* Ir4Y2Ge3Si in P-4m2, neutral missing yttrium atom (V_Y), 40-atom supercell: GGA-PBEsol density of states within about 0.4 eV of the Fermi level 0.505 states/eV per atom
* GaCuHfSc in F-43m, neutral missing hafnium atom (V_Hf), 32-atom supercell: r²SCAN (remark: doubtful) density of states within about 0.4 eV of the Fermi level 0.620 states/eV per atom, net spin moment of the cell 4.893 μB, largest spin moment on one atom 0.341 μB
* MnAl12 in Im-3: WC density of states within about 0.4 eV of the Fermi level 0.300 states/eV per atom
* Sn3Cu2AuPd6 in Pmmm: LDA density of states within about 0.4 eV of the Fermi level 0.443 states/eV per atom
* SnCd3S4 in P4/mmm, selenium atom occupying a sulfur lattice site (Se_S) (next to 5 Cd and 1 Sn), 1 of 16 replaced: r2SCAN+SOC density of states within about 0.4 eV of the Fermi level 0.100 states/eV per atom
* Bi3Se4 in R-3m, bromine atom occupying a selenium lattice site (Br_Se) (6-fold site), 1 of 16 replaced: rVV10 density of states within about 0.4 eV of the Fermi level 0.458 states/eV per atom
* ScCuGe in P31m, Al substituting for Ge (next to 3 Cu and 6 Sc), 1 in 9: r2SCAN+SOC density of states within about 0.4 eV of the Fermi level 0.275 states/eV per atom
* In8PdY2 in P4/mmm: GGA-PBEsol density of states within about 0.4 eV of the Fermi level 0.362 states/eV per atom
* Ta2Be17 in R-3m, neutral missing beryllium atom (V_Be) (12-fold site), 38-atom supercell: HISS density of states within about 0.4 eV of the Fermi level 0.151 states/eV per atom
* RuV2 in P-3m1, neutral missing vanadium atom (Va_V) (next to 8 V), 36-atom supercell: GGA-PBEsol (remark: doubtful: the average over energy may be far from the value at the Fermi level itself, and can even change the other way) density of states within about 0.4 eV of the Fermi level 0.789 states/eV per atom
* Fe10PtMn in P1: LDA density of states within about 0.4 eV of the Fermi level 1.386 states/eV per atom, largest spin moment on one atom 0.000 μB
* Mo8TaTi3 in Immm, iron atom occupying a molybdenum lattice site (Fe_Mo) (next to 4 Mo, 1 Ta and 3 Ti), 1 of 24 replaced: HSE density of states within about 0.4 eV of the Fermi level 0.525 states/eV per atom